Simulation summary

Task: estimate the r2SCAN+rVV10 result for HfO₂:Y,Ta (3.12 and 3.12 cat%, respectively) in the monoclinic P21/c phase (cell and ions relaxed to zero stress, single Hf₃₀YTaO₆₄ SQS cell).
Answer: effective coordination number of Y 6.8, average bond distance of Y to its bonded neighbors 2.246 Å, effective coordination number of Hf 6.7, average bond distance of Hf to its bonded neighbors 2.126 Å, effective coordination number of Ta 6.6 and average bond distance of Ta to its bonded neighbors 2.044 Å

Task: estimate the r2SCAN+rVV10 result for (Y,Ga):ZrO₂, tetragonal P42/nmc, 6.25% Y plus 6.25% Ga cation-site substitution with compensating vacancies on 3.12% of O sites (cell and ions relaxed to zero stress, single Zr₂₈Y₂Ga₂O₆₂ SQS cell).
Answer: effective coordination number of Y 7.8, average bond distance of Y to its bonded neighbors 2.324 Å, effective coordination number of Zr 6.7, average bond distance of Zr to its bonded neighbors 2.149 Å, effective coordination number of Ga 4.1 and average bond distance of Ga to its bonded neighbors 1.894 Å

Task: estimate the r2SCAN+rVV10 result for t-HfO₂ (space group P42/nmc) with 6.25% Y on cation sites, 1.56% compensating V_O and 1.56% uncompensated V_O, each per O site (cell and ions relaxed to zero stress, single Hf₃₀Y₂O₆₂ SQS cell) (remark: the tetragonal cell is distorted, and is tetragonal only on average).
Answer: effective coordination number of Y 7.6, average bond distance of Y to its bonded neighbors 2.317 Å, effective coordination number of Hf 6.5, average bond distance of Hf to its bonded neighbors 2.130 Å, effective coordination number of O 3.4 and average bond distance of O to its bonded neighbors 2.140 Å

Task: estimate the r2SCAN+rVV10 result for tetragonal (P42/nmc) ZrO2 with Y on 6.25% of the cation sites and compensating vacancies on 1.56% of the O sites (clamped to the polar phase's (001) plane at +1% biaxial strain, in its own lowest orientation, one quasi-random Zr30Y2O63 cell).
Answer: effective coordination number of Y 7.5, average bond distance of Y to its bonded neighbors 2.326 Å, effective coordination number of Zr 6.2, average bond distance of Zr to its bonded neighbors 2.146 Å, effective coordination number of O 3.2 and average bond distance of O to its bonded neighbors 2.154 Å

Q: What does r2SCAN+rVV10 give for rutile-structured TiO₂ with Ti-site co-substitution of 1 Y and 1 V per 8-f.u. supercell (lowest-energy configuration found, relaxed to zero stress, space group Cm) (remark: not checked against measurements; functionals give different forms of the rutile cell)?
A: The effective coordination number of Y is 6, the maximum atomic displacement of Y relative to its ideal position is 0.06 Å, the average length of the bonds to vanadium is 1.764 Å, the shortest V bond length is 1.677 Å, the effective coordination number of V is 3.9 and the maximum atomic displacement of V relative to its ideal position is 0.38 Å.

Task: estimate the r2SCAN+rVV10 result for antipolar Pbca HfO₂ co-doped with 12.5% Y and 6.25% Ce on the cation sublattice and charge-compensated by 3.12% vacancies on the O sublattice (cell and ions relaxed to zero stress, single Hf₂₆Y₄Ce₂O₆₂ SQS cell).
Answer: effective coordination number of Y 6.8, average bond distance of Y to its bonded neighbors 2.291 Å, effective coordination number of Hf 6.6, average bond distance of Hf to its bonded neighbors 2.131 Å, effective coordination number of Ce 7.5 and average bond distance of Ce to its bonded neighbors 2.315 Å

Q: What does r2SCAN+rVV10 give for O-deficient, Y-doped monoclinic Hf₀.₅Zr₀.₅O₂ (P21/c), 6.25% of cation sites holding Y and 1.56% of O sites empty for charge neutrality (film constrained in plane to the (001) net of the polar phase, biaxially strained by +3%, own lowest-energy orientation, alloy modeled by one Hf₁₅Zr₁₅Y₂O₆₃ SQS)?
A: The effective coordination number of Y is 6.7, the average bond distance of Y to its bonded neighbors is 2.275 Å, the effective coordination number of Hf is 6.5, the average bond distance of Hf to its bonded neighbors is 2.128 Å, the effective coordination number of Zr is 6.5 and the average bond distance of Zr to its bonded neighbors is 2.142 Å.

Q: What does r2SCAN+rVV10 give for O-deficient, Y-doped monoclinic ZrO₂ (P21/c), 12.5% of cation sites holding Y and 3.12% of O sites empty for charge neutrality (film constrained in plane to the (001) net of the polar phase, biaxially strained by +2%, own lowest-energy orientation, alloy modeled by one Zr₂₈Y₄O₆₂ SQS)?
A: The effective coordination number of Y is 6.6, the average bond distance of Y to its bonded neighbors is 2.276 Å, the effective coordination number of Zr is 6.5, the average bond distance of Zr to its bonded neighbors is 2.136 Å, the effective coordination number of O is 3.4 and the average bond distance of O to its bonded neighbors is 2.149 Å.

Q: What does r2SCAN+rVV10 give for Y,Sc-codoped polar orthorhombic (Pca2_1) ZrO₂ with Y on 3.12% and Sc on 3.12% of the cation sites and compensating vacancies on 1.56% of the O sites (cell and ions relaxed to zero stress, single Zr₃₀YScO₆₃ SQS cell)?
A: The effective coordination number of Y is 6.8, the average bond distance of Y to its bonded neighbors is 2.266 Å, the effective coordination number of Zr is 6.7, the average bond distance of Zr to its bonded neighbors is 2.144 Å, the effective coordination number of Sc is 5.8 and the average bond distance of Sc to its bonded neighbors is 2.117 Å.

Q: What does r2SCAN+rVV10 give for Y,Gd-codoped polar orthorhombic (Pca2_1) Hf₀.₅Zr₀.₅O₂ with Y on 6.25% and Gd on 6.25% of the cation sites and compensating vacancies on 3.12% of the O sites (cell and ions relaxed to zero stress, single Hf₁₄Zr₁₄Y₂Gd₂O₆₂ SQS cell)?
A: The effective coordination number of Y is 6.8, the average bond distance of Y to its bonded neighbors is 2.289 Å, the effective coordination number of Hf is 6.5, the average bond distance of Hf to its bonded neighbors is 2.122 Å, the effective coordination number of Zr is 6.6 and the average bond distance of Zr to its bonded neighbors is 2.143 Å.

Q: What does r2SCAN+rVV10 give for HfO₂:Y,Ta (12.5 and 12.5 cat%, respectively) in the monoclinic P21/c phase (cell and ions relaxed to zero stress, single Hf₂₄Y₄Ta₄O₆₄ SQS cell)?
A: The effective coordination number of Y is 6.7, the average bond distance of Y to its bonded neighbors is 2.242 Å, the effective coordination number of Hf is 6.7, the average bond distance of Hf to its bonded neighbors is 2.128 Å, the effective coordination number of Ta is 6.5 and the average bond distance of Ta to its bonded neighbors is 2.042 Å.

Q: What does r2SCAN+rVV10 give for antipolar orthorhombic (Pbca) ZrO2 with Y on 6.25% of the cation sites, Gd on 6.25% of the cation sites and compensating vacancies on 3.12% of the O sites (stress-free, one quasi-random Zr28Y2Gd2O62 cell)?
A: The effective coordination number of Y is 6.7, the average bond distance of Y to its bonded neighbors is 2.274 Å, the effective coordination number of Zr is 6.5, the average bond distance of Zr to its bonded neighbors is 2.140 Å, the effective coordination number of Gd is 7.2 and the average bond distance of Gd to its bonded neighbors is 2.356 Å.